We ran r²SCAN on neutral V(S) in Ba₂GeS₄ (space group No. 11) (S-rich growth conditions) and found that its formation energy is 1.97 eV.
We ran r²SCAN on neutral V(Cu) in SmCuS₂ (space group No. 14) (Cu-rich growth conditions) and found that its formation energy is 0.48 eV.
When neutral Vac(N) in V₂GeN (space group No. 194) (N-rich growth conditions) is calculated with PBEsol, the formation energy is 2.74 eV.
We ran r2SCAN+rVV10 on neutral V(Se) in Cs₂SiSe₄ (space group No. 12) (Se-rich growth conditions) and found that its formation energy is 0.40 eV.
When neutral V(N) in MgTi₃N₄ (space group No. 221) (N-rich growth conditions) is calculated with r²SCAN, the formation energy is 2.94 eV.
We ran r2SCAN+rVV10 on neutral V(Al) in Al₂BiAs (space group No. 122) (Al-rich growth conditions) and found that its formation energy is 2.83 eV.
When neutral V(O) in IrTaO₄ (space group No. 109) (O-rich growth conditions) is calculated with r²SCAN, the formation energy is 4.10 eV.
We ran r²SCAN on neutral V(Fe) in FeIr (space group No. 221) (Fe-rich growth conditions) and found that its formation energy is 1.48 eV.
We ran r²SCAN on neutral V(Ba) in Ba₂Sb₂O₅ (space group No. 62) (Ba-rich growth conditions) and found that its formation energy is 9.19 eV.
We ran r²SCAN on neutral V(Mn) in Mn₂Ni₅Si (space group No. 55) (Mn-rich growth conditions) and found that its formation energy is 2.04 eV.
When neutral V(O) in bismuth germanate (space group No. 220) (O-rich growth conditions) is calculated with r²SCAN, the formation energy is 3.53 eV.
We ran r2SCAN+rVV10 on a neutral Se vacancy in HfTeSe (space group P21/m) (Se-rich) and found that its formation energy is 3.82 eV.
When neutral V(O) in CaLaCrTiO₆ (space group No. 7) (O-rich growth conditions) is calculated with r2SCAN+U, the formation energy is 5.96 eV.
When neutral V(Fe) in gupeiite (triiron silicide) (Fe-rich growth conditions) is calculated with r²SCAN, the formation energy is 0.57 eV.
We ran r²SCAN on neutral V(Ga) in Sc₃Ga₅O₁₂ (space group No. 230) (Ga-rich growth conditions) and found that its formation energy is 7.85 eV.
We ran r²SCAN on neutral V(N) in Hf₃SiN₂ (space group No. 194) (N-rich growth conditions) and found that its formation energy is 3.55 eV.
When neutral V(Cu) in copper aluminum ditelluride (space group No. 122) (Cu-rich growth conditions) is calculated with r²SCAN, the formation energy is 0.24 eV.
We ran r2SCAN+rVV10 on neutral V(Cu) in BaCuTe₂ (space group No. 129) (Cu-rich growth conditions) and found that its formation energy is 0.41 eV.
We ran r2SCAN+U on neutral V(O) in LiNiSbO₄ (space group No. 74) (O-rich growth conditions) and found that its formation energy is 3.53 eV.
We ran r²SCAN on neutral V(Se) in CdAlAsSe (space group No. 160) (Se-rich growth conditions) and found that its formation energy is 2.69 eV.
When a neutral I vacancy in Tl4SnI6 (space group P4/mnc) (I-rich) is calculated with r2SCAN+rVV10, the formation energy is 2.27 eV.
When a neutral Ag vacancy in Ag2InBSe4 (space group I-4) (Ag-rich) is calculated with r2SCAN+rVV10, the formation energy is 0.38 eV.
When neutral V(Ag) in Ag₈ZrTe₆ (space group No. 148) (Ag-rich growth conditions) is calculated with r2SCAN+rVV10, the formation energy is 0.18 eV.
When neutral V(Ba) in anti-Ruddlesden–Popper Ba₄As₂O (space group No. 139) (Ba-rich growth conditions) is calculated with r2SCAN+rVV10, the formation energy is 3.35 eV.